Calculated properties

r2SCAN gives a substitutional phosphorus impurity at the sulfur site (PS) (next to 3 Ba and 3 Pb) in barium lead sulfide BaPb2S3 (space group P-3m1) (8.33% P doping) (remark: doubtful: the moment doesn't fit the electron count, so bands are partly filled on this k-mesh) a net spin moment of the cell of 0.667 μB and a largest spin moment on one atom of 0.169 μB. PBEsol gives a neutral vanadium vacancy (Vac(V)) in silver vanadium fluoride AgVF6 (space group R-3) (supercell size: 32 atoms) (remark: doubtful) a net spin moment of the cell of 0.407 μB and a largest spin moment on one atom of 0.049 μB.